Simulation summary

MgSb2 (I4122) / HSE06 / volume 31 Å³ per atom
Ta3Tl (P4/mmm), at 3 GPa / r2SCAN+rVV10+SOC / volume 18 Å³ per atom
Au₆Sb₃Te₂Se (Cm) / mBEEF / volume 23 Å³ per atom
Ta₄C₃Si (Pmm2) / r2SCAN / volume 13 Å³ per atom
Ga₅PAs₃Sb (R3m), +1.5% uniaxial strain along [11-20] / PBEsol / volume 23 Å³ per atom
La₂CSe (P6₃/mmc) / PBEsol / volume 24 Å³ per atom
NaLaBi₂O₆ (R3) / SevenNet-0 (machine-learned potential) / volume 16 Å³ per atom
BeS (P3̄m1) / rev-vdW-DF2 / volume 16 Å³ per atom